Calculated properties

Er2Pd2In [P4/mbm, #127], (1 0 0) surface, top layer a half layer of In, then Pd | r²SCAN | surface energy per unit area 1.36 J m-2
CuPdSbS3 [P2_12_12_1, #19], Mg replacing Cu, in the growth that favours it most | r2SCAN with HSE06 band edges (remark: further charges may be stable) | E_form at the VBM (q = +1) -0.08 eV | E_form at the VBM (q = 0) 1.25 eV
PrNiIn4 [Cmcm, #63], neutral Pr vacancy, Pr-rich | r²SCAN | formation energy before relaxation 3.10 eV | net magnetic moment change without the 4f contribution 0.0 μ_B
La2PdPt [Amm2], (100) surface, ending in LaPt over LaPd and, on the other side, ending in LaPd over LaPt | r²SCAN | mean surface energy γ 1.06 J m-2 | mean surface stress (fxx + fyy)/2 (tension positive) 1.1 N/m